First-principles data

- Sc₂TeS₂ [#71]: HSE06 + spin-orbit coupling undoped Seebeck coefficient with scattering by density of states (900 K) 612 μV/K
- CaSn4Te5 [I4/mmm]: r2SCAN + spin-orbit coupling (remark: The undoped crystal's own electrons and holes change the coefficient by 10 μV/K or more up to 10¹⁹ per cm³ at 600 K and up to 10¹⁹ at 900 K, and the second set's often at heavier doping and lower temperature too. Those values hang on the gap, and on giving electrons and holes the same relaxation time. r2SCAN usually makes a gap too narrow. HSE06 gives these bands a gap of 0.32 eV) undoped Seebeck coefficient with scattering by density of states (300 K) 208 μV/K, undoped Seebeck coefficient with scattering by density of states (600 K) 138 μV/K, undoped Seebeck coefficient with scattering by density of states (900 K) 102 μV/K
- zinc tin arsenide (ZnSnAs₂) [#115]: HSE06 + spin-orbit coupling undoped Seebeck coefficient with scattering by density of states (300 K) -708 μV/K, undoped Seebeck coefficient with scattering by density of states (600 K) -355 μV/K, undoped Seebeck coefficient with scattering by density of states (900 K) -240 μV/K
- strontium bismuth oxide (Sr₄Bi₂O) [#139]: r2SCAN + spin-orbit coupling (remark: The undoped crystal's own electrons and holes change the coefficient by 10 μV/K or more up to 10¹⁸ per cm³ at 900 K, and the second set's often at heavier doping and lower temperature too. Those values hang on the gap, and on giving electrons and holes the same relaxation time. r2SCAN usually makes a gap too narrow. HSE06 gives these bands a gap of 0.86 eV) undoped Seebeck coefficient with scattering by density of states (600 K) -318 μV/K, undoped Seebeck coefficient with scattering by density of states (900 K) -226 μV/K
- niobium ruthenium silicide (Nb₂Ru₃Si₂) [#160]: HSE06 + spin-orbit coupling undoped Seebeck coefficient with scattering by density of states (600 K) -506 μV/K, undoped Seebeck coefficient with scattering by density of states (900 K) -373 μV/K
- cubic perovskite AgNbO₃: r2SCAN + spin-orbit coupling undoped Seebeck coefficient with scattering by density of states (900 K) -1020 μV/K
- silver copper niobium selenide (AgCu₂NbSe₄) [#111]: HSE06 + spin-orbit coupling undoped Seebeck coefficient with scattering by density of states (900 K) 190 μV/K
- Bi₂O₂S [#58]: r2SCAN + spin-orbit coupling (remark: The undoped crystal's own electrons and holes change the coefficient by 10 μV/K or more up to 10¹⁸ per cm³ at 900 K, and the second set's often at heavier doping and lower temperature too. Those values hang on the gap, and on giving electrons and holes the same relaxation time. r2SCAN usually makes a gap too narrow. HSE06 gives these bands a gap of 1.25 eV) undoped Seebeck coefficient with scattering by density of states (600 K) -754 μV/K, undoped Seebeck coefficient with scattering by density of states (900 K) -490 μV/K
- calcium gold antimonide (CaAuSb) [#194]: r2SCAN + spin-orbit coupling (remark: The undoped crystal's own electrons and holes change the coefficient by 10 μV/K or more up to 10²⁰ per cm³ at 300 K, up to 10²⁰ at 600 K and up to 10²⁰ at 900 K, and the second set's often at heavier doping and lower temperature too. Those values, of which some even have their sign reversed, hang on the overlap, and on giving electrons and holes the same relaxation time. r2SCAN can close a real gap) undoped Seebeck coefficient with scattering by density of states (300 K) 20 μV/K, undoped Seebeck coefficient with scattering by density of states (600 K) 32 μV/K, undoped Seebeck coefficient with scattering by density of states (900 K) 32 μV/K
- BaSrGaGeN [#11]: HSE06 + spin-orbit coupling undoped Seebeck coefficient with scattering by density of states (300 K) 352 μV/K, undoped Seebeck coefficient with scattering by density of states (600 K) 191 μV/K, undoped Seebeck coefficient with scattering by density of states (900 K) 151 μV/K
- Sr₂ZnSbN [#11]: r2SCAN + spin-orbit coupling (remark: The undoped crystal's own electrons and holes change the coefficient by 10 μV/K or more up to 10¹⁹ per cm³ at 900 K, and the second set's often at heavier doping and lower temperature too. Those values hang on the gap, and on giving electrons and holes the same relaxation time. r2SCAN usually makes a gap too narrow. HSE06 gives these bands a gap of 1.00 eV) undoped Seebeck coefficient with scattering by density of states (600 K) 567 μV/K, undoped Seebeck coefficient with scattering by density of states (900 K) 391 μV/K
- TiGeO₄ [#65]: r2SCAN + spin-orbit coupling undoped Seebeck coefficient with scattering by density of states (900 K) -764 μV/K